Task: estimate the DFT-r2SCAN result for MgZn3Se4 [I-42m].
Answer: ΔHf -1.0 eV atom⁻¹